First-principles data

Calculations on wurtzite GaN with Y on 16.7% of the cation sites ((0001) film at -3% biaxial strain, one quasi-random Ga40Y8N48 cell, lowest unconstrained path found for polarization reversal in 48 formula units) with HSE06 on r2SCAN+rVV10 geometries yield a calculated band gap (at the transition state) of 3.06 eV.